DFT results

- hexagonal BiF3 in P63/mmc, No. 194: DFT (LDA) (remark: doubtful: it includes the strain energy of another functional's geometry) structural energy difference relative to the Pnma form 30.58 meV per atom
- Cs2Pb2Cl3Br3 in Cm, -0.8% biaxial strain in the (100) plane: PET-OMAD-S+D3(BJ) (machine-learned potential) volume per atom 36.5 A^3/atom